First-principles data

hybrid DFT (HSE06) run on HfTiS4 (P2/m) finished: computed energy band gap = 0.8 eV
DFT (PBE) run on ZnMgO2 (R-3m) finished: ρ_calc = 5.110 g/cm^3, mean NN distance = 2.135 angstrom, lattice parameter along the a axis = 3.042 angstrom, unit cell dimension c = 14.81 angstrom, minimum Zn–neighbor distance d_min = 2.168 angstrom
PET-OMAD-S (machine-learned potential) run on LiPtMg2 (P6_3/mmc) finished: VRH shear modulus G = 24.85 GPa, Young's modulus E in the Hill approximation = 66.01 GPa, elastic constant C11 = 92.05 GPa, elastic constant C12 = 51.58 GPa, elastic constant C13 = 40.27 GPa, elastic constant C33 = 131.2 GPa
MACE-MPA-0 (machine-learned potential) run on Zr3V2N5 (Immm) finished: bulk modulus B = 223 GPa
LDA+U run on Fe2OF3 (Cmcm), (001) plane strained biaxially by -0.5% (remark: not the ground state) finished: total magnetic moment per atom = 1.5 μ_B/atom
EAM (force field) run on AgMo3 (P2/m) finished: VRH shear modulus G = 88.56 GPa, Young's modulus E in the Hill approximation = 229.3 GPa, polycrystalline Poisson's ratio ν (Hill average) = 0.294, speed of sound (longitudinal, polycrystalline) = 5.508 km s⁻¹, transverse wave speed cT in a polycrystalline solid = 2.974 km s⁻¹, θD^el = 388.9 K
rigid-ion Morse (force field) run on TiAl2CaO6 (P4/mmm) finished: VRH shear modulus G = 59.39 GPa, Young's modulus E in the Hill approximation = 161.8 GPa, elastic constant C11 = 241.8 GPa, elastic constant C12 = 204.2 GPa, elastic constant C13 = 134.8 GPa, elastic constant C33 = 330.1 GPa
PET-OMat-S (machine-learned potential) run on nickel monosilicide (P6_3/mmc), starting from the NiAs-type structure finished: total energy with respect to the P213 structure = 22.30 meV per atom
vdW-DF2 run on SrNiSnH (P4/nmm), +2.4% biaxial strain in the (100) plane finished: density of states within about 0.2 eV of the Fermi energy = 0.344 states/eV per atom
AM05 run on In2ScYN4 (R-3m) (remark: doubtful) finished: effective mass of electrons = 0.20 m₀
DFT (r2SCAN) run on Na2CoO2 (C2/c) finished: maximum spin magnetic moment on a single atom = 2.550 μB
Stillinger-Weber (force field) run on ZnCdS2 (P-4m2), at 4.5 GPa finished: atomic volume = 21 Å³ per atom